DFT results

compound, space group, system, functional, electron work function [eV]
TaW2N3, "P-6m2, no. 187", "(11-20) slab, slab thickness = 7.3 Å", rev-vdW-DF2, 4.75